compound	case	method	remark	Hf 4f7/2 core ionization energy (relative to the vacuum level of the surface with no adsorbate, calibrated using one experimental peak) [eV]
amino-functionalized (001) facet of monoclinic-phase HfO2, carrying 3.8 NH2 bridges and 3.8 OH bridges per nm²	surface Hf atom (bonded to 6 O; 1.7 Å below the adsorbate-free surface's top heavy atom) beside reacted O3 (split into HO2 (with H from the slab, on Hf) and H2NO (with NH2 from the slab, with no bond to the surface)), surface coverage 0.95 nm⁻²	HSE06 ΔSCF on r2SCAN+rVV10 geometries	its lab check passed, but had no case like this; the surface is metastable, as it has a lower form; its calibration, in a metal, may not carry over; other products may be lower; less sure for a transition metal in a compound	20.83